Simulation summary

α-cristobalite SiO<sub>2</sub> (101) with silanol number α<sub>OH</sub> = 4.9 nm⁻² (single silanols), Mn atom (in HMnS; bonded to S, and to 2 O of the surface) of the adsorbed product of the step O-Mn(EtCp)* + H2S → O-Mn(SH)* + EtCpH (earlier: Mn(EtCp)2 binds at O-H and loses EtCp as EtCpH), surface concentration Γ = 0.61 nm⁻²
functional: HSE06 ΔSCF on r2SCAN+rVV10 geometries
remark: its lab check passed, but had no case like this; its calibration, in a metal, may not carry over; the product may have lower forms; less sure, as electrons probably drifted into a level that the hole pulls down; about the mean of a spin-split line; less sure for a transition metal in a compound
Mn 2p3/2 binding energy (referenced to the vacuum level of the adsorbate-free surface, calibrated to one measured line): 647.26 eV